Computed values

compound	system	functional	remark	energy to add one O relative to O₂ at 0 K, uncorrected [eV]
shorted metal-ferroelectric-metal structure of Pca2_1 Hf₀.₅Zr₀.₅O₂(111) with Ru(0001) as top and bottom electrodes	6 cation planes thick, ordered alloy, hcp Ru strained to fit the film, abrupt single-domain model, polarization counted from cubic fluorite, polarized from bottom to top, with one added O atom just under cation plane 3 from the bottom (by its place in the cubic fluorite), one per 45 Å², neutral cell	PBEsol on r2SCAN+rVV10 geometries	not checked against measurements; the defect may be spread over several sites; includes a change in the film far from the defect; includes a slide or shear of the stack; includes the electrode's rearranging	-1.80
a shorted capacitor of polar (Pca21) Hf0.5Zr0.5O2 (001) between W(110) electrodes	8 cation planes thick, ordered alloy, bcc W strained to fit the film, abrupt single-domain model, polarization counted from cubic fluorite, polarized from bottom to top, with one added O atom between cation planes 4 and 5 from the bottom, one per 79 Å², neutral cell	LDA on r2SCAN+rVV10 geometries	not checked against measurements	0.90